DFT results

According to r²SCAN+U, F4 Mn1 Ni1 (space group P21212, #18) has a density of 4.40 g/cm³ and an energy above competing phases of 13 meV/atom. At the r²SCAN+rVV10 level, copper(II) hydroxyfluoride (space group P21, #4) shows a density of 4.62 g/cm³ and an energy above competing phases of 18 meV/atom.